First-principles data

compound & symmetry & system & functional & remark & result & experimental value \\
\hline
Zr3TaSe8 & P2/m & - & r2SCAN+rVV10 & - & electronic DOS in a window of about ±0.4 eV centered on the Fermi energy 0.261 states/eV per atom & - \\
Sc (scandium) & Fm3̄m, No. 225 & Ag(Sc) center, 1 out of 27 & optB88-vdW & doubtful: the k-mesh, or the interpolation on it, may be too coarse & electronic DOS in a window of about ±0.4 eV centered on the Fermi energy 1.763 states/eV per atom & - \\
NbWS₄ & P6̄m2, No. 187 & P(S) center (next to 3 Nb), 1 out of 16 & PBE+D3(BJ) & - & electronic DOS in a window of about ±0.4 eV centered on the Fermi energy 0.389 states/eV per atom & - \\
NbWMo₂Se₈ & Pmm2, No. 25 & As(Se) center (site 1 of 4), 1 out of 16 & LDA & - & electronic DOS in a window of about ±0.4 eV centered on the Fermi energy 0.333 states/eV per atom & - \\
HfZr₃CN₃ & P3m1, No. 156 & O(N) center (next to 1 C, 3 Hf, 1 N and 3 Zr), 16.7% O substitution & LAK & - & electronic DOS in a window of about ±0.4 eV centered on the Fermi energy 0.228 states/eV per atom & - \\
Mn₃Fe₃GaAs & P4̄m2, No. 115 & - & GGA-PBE & - & electronic DOS in a window of about ±0.4 eV centered on the Fermi energy 0.692 states/eV per atom; spin polarization around the Fermi energy -2.30 %; maximum spin magnetic moment on a single atom 2.105 Bohr magnetons & - \\
NbMoSSe3 & P3m1 & - & LDA & doubtful & electronic DOS in a window of about ±0.4 eV centered on the Fermi energy 0.404 states/eV per atom & - \\
AuCo₂NiSn₄ & P2/m, No. 10 & - & GGA-PBEsol & - & electronic DOS in a window of about ±0.4 eV centered on the Fermi energy 0.553 states/eV per atom; mixing enthalpy with respect to P2/m AuNi₃Sn₄ and P2/m AuCo₃Sn₄ -2.572 meV per atom & - \\
ZnCdO2 & P4/mmm & - & GGA-PBEsol & - & electronic DOS in a window of about ±0.4 eV centered on the Fermi energy 0.043 states/eV per atom; mixing enthalpy with respect to Fm3̄m CdO and Fm3̄m ZnO 109.1 meV per atom & - \\
ordered Sn₀.₂₅Si₁.₂₅Ge₀.₅C & P1, No. 1 & - & optB88-vdW & - & electronic DOS in a window of about ±0.4 eV centered on the Fermi energy 0.090 states/eV per atom & - \\
VMoO₅ (vanadyl molybdate) & P4/n, No. 85 & N(O) center (1-fold site), 10% N substitution & LDA & - & electronic DOS in a window of about ±0.4 eV centered on the Fermi energy 0.142 states/eV per atom; spin polarization around the Fermi energy 14.84 %; net spin magnetic moment per cell 0.488 Bohr magnetons; maximum spin magnetic moment on a single atom 0.281 Bohr magnetons & - \\
Cu₃Sn & P6₃/mmc, No. 194 & neutral V(Sn) center, 24-atom simulation cell & LDA & - & electronic DOS in a window of about ±0.4 eV centered on the Fermi energy 0.290 states/eV per atom & - \\
HfTaC2 & R-3m & neutral Ta vacancy, 32-atom cell & WC & - & electronic DOS in a window of about ±0.4 eV centered on the Fermi energy 0.226 states/eV per atom & - \\
TaSiC₂ & P3m1, No. 156 & - & GGA-PBE & - & electronic DOS in a window of about ±0.4 eV centered on the Fermi energy 0.255 states/eV per atom & - \\
PbSiGe₂ & R3m, No. 160 & Ga(Si) center, 1 out of 7 & r²SCAN & - & electronic DOS in a window of about ±0.4 eV centered on the Fermi energy 0.133 states/eV per atom & - \\
α-sodium iridate & - & - & GGA-PBE & - & electronic DOS in a window of about ±0.4 eV centered on the Fermi energy 0.455 states/eV per atom; spin polarization around the Fermi energy -46.39 %; maximum spin magnetic moment on a single atom 0.625 Bohr magnetons & ordered moment 0.22 μB (for Ir, zigzag order, neutron diffraction) \\